Calculated properties

## Ba₃Cu₂O₆ (101) (I4/mmm), film 3.8 angstroms in thickness
DFT (r2SCAN) results
remark: doubtful: it includes the strain energy of another functional's geometry
surface energy: 0.79 J/m2

## CmAs, thin film exposing the (001) face, with a thickness of about 12 Å
hybrid DFT (HSE06) results
net moment: 3.50 μB/atom

## BaAu₃Bi₃ (P6₃/m)
r²SCAN+D3(BJ)-ATM results
density of states within about 0.4 eV of the Fermi level: 0.361 states/eV per atom

## Hf₃ZrSb₂As₂ (P3m1), neutral Asᵢ defect, 32-atom cell, μi = μi(pure element)
DFT-PBEsol results
defect formation energy: 2.71 eV

## Cs₃TeO₃F₃ (R3), N_O defect, substitution level 1/9
DFT-PBEsol results
net spin moment of the cell: 1 μB
largest spin moment on one atom: 0.683 μB

## Zn2Si33C35 (R3), far pair
r²SCAN+rVV10 results
remark: doubtful: it includes the strain energy of another functional's geometry
interaction energy of the pair (negative for attraction): -0.211 eV

## Y8Al (I4/mmm), (100) surface, 10.4 Å film
DFT-PBEsol results
surface energy: 1.15 J/m2

## TlHSnF₆ (P1), Nb_Sn defect, substitution level 1/4
DFT (r2SCAN) results
remark: doubtful: it includes the strain energy of another functional's geometry
substitution energy: -2.79 eV

## BaCu₂In (101̄0) (P6₃/mmc), film 3.9 angstroms in thickness
DFT (r2SCAN) results
mean distance to the nearest neighbour: 2.649 Å
distance between the film's outermost nuclei: 2.334 Å
shortest distance between two atoms: 2.422 Å

## BaCaHgBi₂ (110) (Cmc2₁), film 9.4 angstroms in thickness
MS-PBEl results
ionization energy: 3.92 eV

## YbVO4 (I41/amd), (110) surface, 9.9 Å film
MS-PBEl results
remark: doubtful; 4f levels left out
electron affinity: 4.72 eV

## Ba₂ZnO₂Cl₂ (C2/m), Cd_Zn defect, substitution level 1/6
hybrid DFT (HSE06) results
calculated widest gap near the Fermi level: 5.341 eV
calculated gap between filled and empty levels: 5.341 eV

## molybdenum phosphide (110) (I4₁md), film 5.6 angstroms in thickness
DFT (r2SCAN) results
mean distance to the nearest neighbour: 2.369 Å
distance between the film's outermost nuclei: 4.625 Å
shortest distance between two atoms: 2.278 Å

## 1T-palladium diselenide (P3̄m1)
rVV10 results
density of states within about 0.2 eV of the Fermi level: 0.431 states/eV per atom
mean Fermi velocity: 5.280 10⁵ m/s

## mercury polonide (P3₁21), Cd_Hg defect, Cd doping level: 16.7%
hybrid DFT (HSE06) results
calculated widest gap near the Fermi level: 0.711 eV
calculated gap between filled and empty levels: 0.711 eV

## W₄MoS₁₀ (R3m), neutral V_W defect (site 4 of 4), 45-atom cell, μi = μi(pure element)
HSE06+D3(BJ) results
remark: doubtful: it includes the strain energy of another functional's geometry
defect formation energy: 6.86 eV

## Hf₄SiP (101) (P4/mcc), film 10.1 angstroms in thickness
DFT (r2SCAN) results
density of states within about 0.2 eV of the Fermi level: 0.527 states/eV per atom

## Ti3Ir2Zn3 (P-62m), (10-10) surface, 6.0 Å film
hybrid DFT (HSE06) results
work function: 4.15 eV

## MgCoAs (010) (Pnma), film 3.9 angstroms in thickness
DFT-PBEsol results
surface energy: 1.18 J/m2

## Hf₆CuZn₅ (C2/m), neutral V_Zn defect (site 3 of 3), 24-atom cell, μi = μi(pure element)
DFT-PBEsol results
defect formation energy: 1.86 eV

## Co3Cu5 (R-3m)
MACE-MPA-0 (machine-learned potential) results
volume: 11.5 Å³/atom

## BaSr₂SnN (P2/m), Eu_Ba defect, substitution level 1/6
DFT-PBEsol results
substitution energy: -0.99 eV

## Pt₄Pd₃Ni (C2/m)
SOGGA results
density of states within about 0.4 eV of the Fermi level: 1.571 states/eV per atom
spin polarisation near the Fermi level: -17.79 %
largest spin moment on one atom: 0.793 μB

## MgZn₃SSe₃ (112̄0) (P3m1), film 9.9 angstroms in thickness
v2-sregTM results
ionization energy: 6.07 eV